DFT results

gaseous BrF4⁻, singlet, anion of: bromine tetrafluoride by ωB97X-D3(BJ) → vibrational zero-point energy 0.190 eV, harmonic wavenumber of the lowest-frequency vibration 171 cm⁻¹, highest harmonic frequency 538 cm⁻¹
gaseous RhOI, name: iodooxorhodium by ωB97X-D3(BJ) → vibrational zero-point energy 0.084 eV